{"formula": "α-cristobalite SiO2(101) surface with 4.9 single silanol groups/nm²", "case": "reaction O-GaMe2* + glycol → O-GaMe(OCH2CH2OH)* + CH4 (co-reactant's ligand exchange; following O-H* + GaMe3 → O-GaMe2* + CH4; the grafted Ga is bonded to one O and one OH of the surface), periodic cell with a 1.63 nm² cross section", "xc": "r2SCAN+rVV10", "remark": "not checked against measurements; includes a rearrangement of the surface", "initial-state adsorption energy ΔE_ads (negative if energetically favourable) [eV]": -1.28}
{"formula": "RhAl (rhodium aluminide)", "sg": "No. 221", "case": "vacancy-assisted Ni migration, on the Rh sublattice, in a pair with one Rh vacancy", "xc": "optB86b-vdW on r2SCAN geometries", "remark": "not checked against measurements; an upper bound; activation energies built on it missed their lab check", "activation energy for migration in three dimensions [eV]": 3.33, "highest saddle-point energy for solute jumps, relative to the most stable solute–vacancy pair [eV]": 2.73}
{"formula": "O-site F dopant in amorphous InGaZnO (In/Ga/Zn = 2/1/1)", "case": "O site originally coordinated by Ga (1.84 Å), Zn (1.86 Å) and In (2.14 Å)", "xc": "HISS", "remark": "a learned potential made the glass; not checked against measurements; one site in one model; includes a lasting rearrangement of the glass", "Fermi level, counted upwards from the conduction band minimum, at which the ion takes two electrons and parts into a neutral O vacancy and a distant ion (charge +1) [eV]": 0.37}
{"formula": "surface step CpAlCl2(a) → AlCl2(a) + Cp(a) on a CoAl(110) slab terminated by both Al and Co", "xc": "harmonic transition-state theory on r2SCAN+rVV10//rev-vdW-DF2", "remark": "the same calculation in rev-vdW-DF2 missed its lab check on barriers; an adsorbate's ring lies on the surface, and has nearly left its metal; the energy of spin polarization is rev-vdW-DF2's; the slab's lower magnetic state isn't used", "lg(k_fwd/s⁻¹) at 200 °C": 5.8, "lg(k_fwd/s⁻¹) at 300 °C": 7.2, "lg(k_fwd/s⁻¹) at 400 °C": 8.2}
{"formula": "monoclinic zirconium dioxide", "case": "Al incorporated on the Zr sublattice next to Ga incorporated on the Zr sublattice (AlZr–GaZr), charge 0, atom: Ga with 5 O at 1.87 to 2.31 Å, part of the defect", "xc": "r2SCAN ΔSCF", "remark": "such values missed their lab check, which had only other elements", "Ga 2p binding energy minus that of gallium substituting for zirconium in charge state -1 [eV]": 0.36, "initial-state component of the Ga 2p XPS chemical shift, referenced to gallium substituting for zirconium in the -1 charge state [eV]": 0.33, "Ga 2p XPS shift due to final-state effects (referenced to gallium substituting for zirconium in the -1 charge state) [eV]": 0.03}
{"formula": "WSi2 (tungsten disilicide)", "sg": "No. 139", "case": "interstitial P atom (P_i), p(P2) = 1 bar, compound formation neglected", "xc": "RPBE on rescaled r2SCAN geometries", "remark": "not checked against measurements", "log₁₀ solubility of P (P/host atomic ratio) at 100 °C": -80.6, "log₁₀ solubility of P (P/host atomic ratio) at 400 °C": -46.7, "log₁₀ solubility of P (P/host atomic ratio) at 800 °C": -30.9}
{"formula": "HfO2 (hafnia)", "sg": "No. 29", "case": "N incorporated on the O sublattice next to Sc incorporated on the Hf sublattice (NO–ScHf), charge +3, spin 1/2, on the O site with 3 Hf at a mean 2.10 Å, about C1 symmetry, nucleus: O with 4 Hf at 2.12 to 2.28 Å, 2.51 Å from the atom with the most spin", "xc": "HSE06 hybrid DFT", "remark": "the electron may be partly the host's own", "p-orbital spin population in the atom's PAW sphere [electrons]": 0.014}
{"formula": "epi-Si0.5Ge0.5 on (001) Si with no strain relaxation", "case": "Si vacancy (charge -2; 7.7 Å into the Si0.5Ge0.5 from the interface; nearest its centre are Ge at 1.8 Å, Si at 1.9 Å and Ge at 2.0 Å) in a stack", "xc": "PBEsol on HSE06 geometries", "remark": "atoms' shifts narrowly missed their lab check; one small model of the interface; not converged with the cell's size", "initial-state shift in the 2p binding energy of one germanium atom caused by the defect centered 1.8 Å away [eV]": -0.48, "initial-state shift in the 2p binding energy of one silicon atom caused by the defect centered 1.9 Å away [eV]": -0.17, "initial-state shift in the 2p binding energy of one germanium atom caused by the defect centered 2.0 Å away [eV]": -0.67, "initial-state shift in the 2p binding energy of one silicon atom caused by the defect centered 2.0 Å away [eV]": -0.40, "mean initial-state Si 2p core-electron binding energy shift (ΔCEBE) induced by the defect on 2 atoms lying 3.6 Å from its centre [eV]": -0.23, "initial-state shift in the 2p binding energy of one germanium atom caused by the defect centered 3.6 Å away [eV]": -0.44}
{"formula": "oxygen interstitial near the heterointerface of an amorphous Al2O3 film on amorphous InGaZn4O7", "case": "0.7 Å into the amorphous Al2O3 from interface 1, bonded to 1 Al + 3 Zn at charge +1, bonded to 1 Al + 1 Ga + 1 Zn at charge -2", "xc": "HSE06 hybrid DFT", "remark": "one site in one model; the defect moves or rebonds away from this site; its depth differs with its charge; this method missed its lab check", "one third of the trace of the 17O hyperfine tensor A, atom with the most spin, charge state +1 [MHz]": -52.5}
{"formula": "amorphous GaZnO_x (Ga/Zn = 1/5)", "case": "O atom (bonded to 4 Zn at 1.93 to 1.97 Å), undefected host, quenched structure no. 7", "xc": "r2SCAN meta-GGA", "remark": "such values missed their lab check; a learned potential made the glass", "¹⁷O QCC (C_Q) [MHz]": 1.06, "electric-field-gradient (EFG) asymmetry η": 0.32}
{"formula": "gaseous SiMe2(OEt)2", "case": "name: diethoxydimethylsilane", "xc": "CCSD(T)//ωB97X-D3(BJ)", "remark": "not checked against measurements", "first adiabatic ionization energy [eV]": 9.23}
{"formula": "bare Al(111) surface", "case": "band of the symmetric Al-Si stretch of Si bonded to three Al and two C (mixed with the motion of the slab's own bonds; one mode per cell) at the reacting site after the step SiMe3* → SiMe2* + Me* (earlier: SiMe3(NMe2) dissociates at its bond to NMe2), lateral cell size 1.1 nm²", "xc": "rev-vdW-DF2", "remark": "such values missed their lab check in r2SCAN+rVV10; the product may have lower forms", "harmonic normal-mode frequency [1/cm]": 288}